Computed values

SrAlBi (space group Pnma) by r²SCAN+rVV10 -> enthalpy of formation -0.59 eV atom⁻¹
Ti8Pd3Ag (space group P4/mmm) by r²SCAN -> enthalpy of formation -0.34 eV atom⁻¹
CrCmOTe2 (space group C2/m) by r²SCAN -> enthalpy of formation -1.68 eV atom⁻¹
K4ZnBi2 (space group C222_1) by r²SCAN+rVV10 -> enthalpy of formation -0.47 eV atom⁻¹